crystal, system, method, remark, result
amorphous Ga2O3, "Ga atom (bonded to 5 O; 3.90 Å from the defect) at an O vacancy holding one H (charge -1; as H on metal; the missing O was bonded to 3 Ga; nearest metals Ga at 1.6 Å, Ga at 1.9 Å, Ga at 2.1 Å, Ga at 3.2 Å and Ga at 3.4 Å)", r²SCAN, such values missed their lab check; a learned potential made the glass; metals trap two of the electrons, ⁷¹Ga QCC (C_Q) 14.0 MHz; EFG asymmetry parameter η 0.39
a-In-Ga-O (cation ratio In:Ga = 1:2), "Ga atom (bonded to 5 O at 1.85 to 2.04 Å), defect-free, quenched sample 7", LAK on r2SCAN geometries, such values missed their lab check; a learned potential made the glass, ⁷¹Ga QCC (C_Q) -10.8 MHz
a-In-Ga-O (cation ratio In:Ga = 1:5), "Ga atom (bonded to 5 O; 3.85 Å from the defect) at interstitial H (charge -1; as H on metal; nearest metals Ga at 1.5 Å, Ga at 3.0 Å, Ga at 3.0 Å, Ga at 3.2 Å and Ga at 3.3 Å)", LAK on r2SCAN geometries, such values missed their lab check; a learned potential made the glass; usually not the lowest form at this charge, ⁷¹Ga QCC (C_Q) -16.3 MHz
amorphous 1:3:6 indium-gallium-zinc oxide, "Ga atom (bonded to 5 O at 1.87 to 2.01 Å), defect-free, quenched sample 7", r2SCAN with semicore states, such values missed their lab check; a learned potential made the glass, ⁷¹Ga QCC (C_Q) -8.7 MHz
a-Ga-Zn-O (cation ratio Ga:Zn = 5:1), "Ga atom (neighbours O at 1.92, 1.94, 2.01 and 2.11 Å; H at 1.71 Å; nearest metal Ga at 2.85 Å; 1.71 Å from the defect) at interstitial H (charge -1; as H on metal; nearest metals Ga at 1.7 Å, Zn at 1.7 Å, Ga at 3.0 Å, Ga at 3.1 Å and Ga at 3.2 Å)", HSE06 on r2SCAN geometries, such values missed their lab check; a learned potential made the glass; usually not the lowest form at this charge; includes a lasting rearrangement of the glass, ⁷¹Ga QCC (C_Q) 16.7 MHz; EFG asymmetry parameter η 0.63
amorphous In-Ga oxide (In:Ga = 1:1), "Ga atom (bonded to 5 O; 2.60 Å from the defect) at an O vacancy holding two H (charge +2; as one H on metal and a hydroxyl; the missing O was bonded to 3 Ga; nearest metals Ga at 1.9 Å, Ga at 2.0 Å, Ga at 2.4 Å, In at 3.3 Å and Ga at 3.3 Å)", HSE06 on r2SCAN geometries, such values missed their lab check; a learned potential made the glass, ⁷¹Ga QCC (C_Q) 18.3 MHz
a-Ga-Zn-O (cation ratio Ga:Zn = 1:1), "Ga atom (bonded to 5 O; 3.37 Å from the defect) at an O vacancy (charge 0; the missing O was bonded to 1 Ga and 3 Zn; nearest metals Zn at 1.6 Å, Ga at 1.6 Å, Zn at 1.8 Å, Ga at 3.0 Å and Zn at 3.0 Å)", r²SCAN, such values missed their lab check; a learned potential made the glass, ⁷¹Ga QCC (C_Q) 10.9 MHz; EFG asymmetry parameter η 0.55
a-Ga-Zn-O (cation ratio Ga:Zn = 2:1), "Ga atom (bonded to 4 O; 2.36 Å from the defect) at interstitial H (charge -1; as a hydroxyl; nearest metals Ga at 2.4 Å, Ga at 2.6 Å, Ga at 2.8 Å, Ga at 2.9 Å and Ga at 3.1 Å)", r²SCAN, such values missed their lab check; a learned potential made the glass; metals trap two of the electrons, ⁷¹Ga QCC (C_Q) -13.3 MHz; EFG asymmetry parameter η 0.31
amorphous 1:4:1 indium-gallium-zinc oxide, "Ga atom (bonded to 5 O; 2.83 Å from the defect) at an O vacancy holding one H (charge -1; as H on metal; the missing O was bonded to 1 In, 1 Ga and 1 Zn; nearest metals Zn at 2.2 Å, Ga at 2.2 Å, In at 2.5 Å, Ga at 2.8 Å and Zn at 3.1 Å)", LAK on r2SCAN geometries, "such values missed their lab check; a learned potential made the glass; it may ionize in a larger cell; metals trap two of the electrons, and in HSE06 such forms are almost never as stable as charge +1", ⁷¹Ga QCC (C_Q) -13.6 MHz
"a-InGaZnO4 (low density, 5.24 g/cc)", "Ga atom (bonded to 4 O; 3.28 Å from the defect) at an O vacancy holding one H (charge -1; as H on metal; the missing O was bonded to 1 In, 1 Ga and 1 Zn; nearest metals Ga at 1.5 Å, Zn at 1.7 Å, In at 2.3 Å, Zn at 3.0 Å and Zn at 3.3 Å)", LAK on r2SCAN geometries, "such values missed their lab check; a learned potential made the glass; it may ionize in a larger cell; metals trap two of the electrons, and in HSE06 such forms are almost never as stable as charge +1; the sign means little, as η is near 1", ⁷¹Ga QCC (C_Q) 10.4 MHz
amorphous In-Ga-Zn oxide (In:Ga:Zn = 4:1:1), "Ga atom (bonded to 4 O; 2.85 Å from the defect) at an O vacancy with one H 4.2 Å away (charge -1; as H on metal; the missing O was bonded to 1 In and 2 Ga; the metals nearest to the vacant site are Zn at 1.7 Å, In at 1.8 Å, In at 2.3 Å, In at 2.4 Å and Ga at 3.5 Å)", LAK on r2SCAN geometries, "such values missed their lab check; a learned potential made the glass; metals trap two of the electrons, and in HSE06 such forms are almost never as stable as charge +1", ⁷¹Ga QCC (C_Q) 18.8 MHz
amorphous 2:3:1 indium-gallium-zinc oxide, "Ga atom (bonded to 4 O; 3.78 Å from the defect) at an O vacancy (charge +2; the missing O was bonded to 1 In and 2 Ga; nearest metals Ga at 2.3 Å, Ga at 2.4 Å, In at 2.6 Å, Zn at 2.8 Å and Ga at 3.1 Å)", LAK on r2SCAN geometries, "such values missed their lab check; a learned potential made the glass; includes a lasting rearrangement of the glass; the sign means little, as η is near 1", ⁷¹Ga QCC (C_Q) 18.1 MHz